Simulation summary

Within PBE+rVV10L, tetragonal Sr₂RuNbO₆ (P4/mmm) is found to have a near-Fermi-level density of states (DOS, window half-width ≈ 0.2 eV) of 0.245 states/eV per atom and a largest local spin magnetic moment μ_spin of 0.888 μB.

tetragonal CoPt₄Ni₃ (P4mm) was studied in DFT (LDA), where its calculated band gap Eg equals 0.00 eV.

Within DFT-PBEsol, monoclinic CoNiSi₄ (C2/m) (-1.2% uniaxial strain along [100]) is found to have a lattice constant a of 12.36 angstrom, a cell parameter along the b axis of 3.774 angstrom, a c-axis lattice parameter of 6.563 angstrom, a D_calc of 5.062 g/cm³, an average distance from each atom to its closest neighbor of 2.286 angstrom and a minimum distance from Ni to its nearest neighbors of 2.296 angstrom.

Within AM05, orthorhombic Ta₅MoC₃N₃ (Imm2) is found to have a near-Fermi-level density of states (DOS, window half-width ≈ 0.4 eV) of 0.262 states/eV per atom.